At the r2SCAN+rVV10 with HSE06 band edges level, Cd2GeAs4 (001) covered by AgScSe2 (10-14) shows a VBM of AgScSe2 relative to Cd2GeAs4 of -0.06 eV and a CBM of AgScSe2 relative to Cd2GeAs4 of 0.56 eV.
At the r2SCAN+SOC level, MnTl2Br4 [P21/m] shows a Mn orbital magnetic moment (spin quantization axis along b) of 0.017 Bohr magnetons and a m_orb(Mn) for M ∥ [1 0 0.52] of 0.014 Bohr magnetons.
According to r²SCAN, a neutral Si vacancy defect (VSi) in Ru2Si [Pnma] (Si-rich) (remark: ends as Ru on Si's site beside a vacancy of Ru) has a net magnetic moment change Δμ of 0.0 Bohr magnetons.
According to r2SCAN+rVV10, a-Sb–S (38 at.% Sb and 62 at.% S) (remark: this method failed its lab check; its conductivities tend to be low) has an Allen–Feldman κ at 600 K of 0.196 W/m·K.
According to r²SCAN, Au2MgBa5 [I4/mcm] has an asymmetry parameter η of the Mg EFG tensor of 0.00.
At the HSE06+SOC level, the GaAs–In0.4375Al0.5Ga0.0625P heterointerface on a (001) GaAs substrate shows a CBM of In0.4375Al0.5Ga0.0625P relative to GaAs of 0.173 eV.
According to r2SCAN+SOC, MoRb2Br2F4 [I4/mmm] has a magnetic anisotropy energy density of -2.01 MJ/m³ and a magnetocrystalline anisotropy (MCA) of -2.9 meV per magnetic atom.
At the r²SCAN level, the 193Ir nuclear gamma resonance (NGR) spectrum of IrLaSr2O6 [P21/c] shows a Mössbauer quadrupole splitting of iridium of 3.79 mm/s, a main component Vzz of the EFG tensor at Ir of 23.2 ×10²¹ V/m² and an asymmetry parameter η of the Ir EFG tensor of 0.60.